DFT results

## cubic ruthenium aluminide (RuAl) (Pm3̄m), random distribution of Pd on the Ru sublattice, 24% of Ru sites, equivalent to 11.8 per 100 total lattice sites
PBEsol results
d_min(Pd–Pd): 2.92 angstrom
minimum Pd–Ru nearest-neighbor distance: 2.92 angstrom
minimum Pd–Al nearest-neighbor distance: 2.54 angstrom
d_min(Ru–Ru): 2.93 angstrom
minimum Ru–Al nearest-neighbor distance: 2.50 angstrom
d_min(Al–Al): 2.78 angstrom